First-principles data

| crystal | system | functional | total magnetic moment in charge state -3 [μB] |
|---|---|---|---|
| m-HfO₂ | Lu_Hf–Mg_Hf complex | HSE | 0 |